First-principles data

formula, symmetry, functional, θ_D^el [K]
FrICl2, R-3m, SG4, 105.2
monoclinic CdHg6SeTe4S2, Cm, DFT-r2SCAN, 145.7